Simulation summary

InGaZnO4 in the amorphous state, O atom (bonded to 2 In, 1 Ga and 1 Zn; 2.80 Å from the defect) at an O vacancy holding one H (charge +1; as H on metal; the missing O was bonded to 1 In, 2 Ga and 1 Zn; nearest metals Ga at 1.8 Å, Zn at 2.1 Å, In at 2.3 Å, Ga at 2.3 Å and Ga at 3.4 Å)
functional: LAK on r2SCAN geometries
remark: such values missed their lab check; a learned potential made the glass
quadrupole coupling C_Q of ¹⁷O: -2.11 MHz

titanium mononitride (Fm-3m), ledge along [011] on the (100)-oriented surface, unreconstructed, one layer high, from the vicinal (3 -1 1) surface with terraces 4.5 Å wide, lowest-energy edge termination in PBEsol at midway chemical potentials, whose least coordinated atom is N with 3 neighbours, with 0.5 more N atoms per period than the crystal and its terraces would have
functional: r2SCAN+rVV10 on rescaled PBEsol geometries
remark: this method missed its lab check
step formation energy per period (chemical potentials midway between the pure elements' limits): 954 meV
step formation energy per length (chemical potentials midway between the pure elements' limits): 318.4 meV/Å
step formation energy per period (Ti-rich, at pure Ti's chemical potential): 1976 meV
step formation energy per period (N-rich, at pure N's chemical potential): -69 meV

rutile TiO2 with 3 Zr for Ti in 8 formula units, one quasi-random cell, stress-free, space group Cm, the ideal rutile cell's axes a ≤ b
functional: DFT-PBEsol
remark: not checked against measurements; the cell is polar, so this may be a frozen ferroelectric's response; undoped rutile TiO2 comes out much too soft; includes local shifts around the defects
ionic polarization from formal charges: 14.4 μC/cm²

reaction of RhCl(CO)2 with Si2H6 to form Rh(SiH3)(CO)2 and SiH3Cl in the gas phase
functional: PW6B95-D3(BJ)//ωB97X-D3(BJ)
remark: not checked against measurements
reaction enthalpy at 298 K: -62.2 kJ/mol

reaction Rh(acac)(CO)2* → Rh(CO)2* + acac* on Rh(111) precovered with 5.7 NH per nm², 1.57 nm² cell, acac: acetylacetonate
functional: harmonic transition-state theory on RPBE//rev-vdW-DF2
remark: DFT didn't follow the whole path; may be too fast, as any rise to the separated fragments isn't counted
log10 of the forward rate constant in s⁻¹ (200 °C): -11.8
log10 of the forward rate constant in s⁻¹ (300 °C): -7.5
log10 of the forward rate constant in s⁻¹ (400 °C): -4.4
log10 of the reaction probability per collision from the gas (300 °C, if the layer doesn't block it): -25.1

AlN(10-10), with one F on each top Al and one H on each top N, etch step *AlF + *NH + HF(g) → *AlF-F + *NH-H (HF splitting its H-F bond over AlF and NH), 0.93 nm² cell
functional: r2SCAN+rVV10
change in the cell's outward dipole (with the products adsorbed, from the surface before the step): -0.12 e Å

cadmium-doped wurtzite ZnO (25% of cation sites), stress-free, one quasi-random Zn36Cd12O48 cell, single domain
functional: r2SCAN+rVV10
remark: this method missed its lab check
piezoelectric constant d33: 19.0 pm/V
piezoelectric constant d31: -9.1 pm/V
piezoelectric constant d15: -18.2 pm/V
piezoelectric constant d33,f of a clamped film (along c): 7.90 pm/V

p(2×2)-O/Ir(111) (0.25 ML, fcc hollow), C atom (in C6H15O3Si; bonded to 2 H, O and C; C-O 1.45 Å, C-C 1.51 Å) of reacted Si(OEt)4 (split into C6H15O3Si (on Ir and O) and C2H5O (on Ir)), coverage 0.98 per nm²
functional: r2SCAN on r2SCAN+rVV10 geometries
remark: other products may be lower
Bader charge of C (ground state): 0.46 e
Bader charge of C (with the core hole, counting its charge): -0.59 e
adsorbate's gain of Bader electrons with the core hole (which overstates the charge transfer): 0.47